DFT results

According to r2SCAN+rVV10 with HSE06 band edges, an In(101) (I4/mmm)/ZrSiO₄(100) (I4₁/amd) stack (remark: this method failed a lab check: a barrier's change between two metals on one substrate) has a Schottky barrier Φ_n of 1.61 eV and a Schottky barrier Φ_p of 4.88 eV.